Simulation summary

With r²SCAN, we obtain for VPd6Sn in P4/mmm a formation enthalpy of -0.39 eV atom⁻¹.
Calculations on Ga2YBO6 in C2/c with r²SCAN yield a formation enthalpy of -2.65 eV atom⁻¹.
Calculations on Ca3La2Sb3O14 in C2/m with r²SCAN yield a formation enthalpy of -2.60 eV atom⁻¹.
With r²SCAN, we obtain for Fr2KCrH6 in Fm-3m a formation enthalpy of -0.27 eV atom⁻¹.
With r²SCAN, we obtain for ZrSbH in P-6m2 a formation enthalpy of -0.75 eV atom⁻¹.
Calculations on Nb2MoRu in P4/mmm with r²SCAN yield a formation enthalpy of -0.27 eV atom⁻¹.
Calculations on ZrCaGeO5 in C2/c with r²SCAN yield a formation enthalpy of -2.98 eV atom⁻¹.
Calculations on NiCuBiSe3 in P2_12_12_1 with r²SCAN yield a formation enthalpy of -0.31 eV atom⁻¹.
Calculations on MoKCl6 in Cm with r²SCAN+U+rVV10 yield a formation enthalpy of -1.25 eV atom⁻¹.
Calculations on MnCoSe4 in P2/m with r²SCAN+rVV10 yield a formation enthalpy of -0.48 eV atom⁻¹.
With r²SCAN+rVV10, we obtain for PtCs2I4Br2 in I4/mmm a formation enthalpy of -1.05 eV atom⁻¹.
With r²SCAN+U, we obtain for OsNiF6 in R-3 a formation enthalpy of -2.03 eV atom⁻¹.
With r²SCAN+rVV10, we obtain for RhY6Te2 in P-62m a formation enthalpy of -0.93 eV atom⁻¹.
With r²SCAN+rVV10, we obtain for Na2PbPuTe4 in P2/m a formation enthalpy of -0.99 eV atom⁻¹.
With r²SCAN, we obtain for Cu4MgCa in F-43m a formation enthalpy of -0.12 eV atom⁻¹.
Calculations on Li8Sb2Te in Immm with r²SCAN yield a formation enthalpy of -0.84 eV atom⁻¹.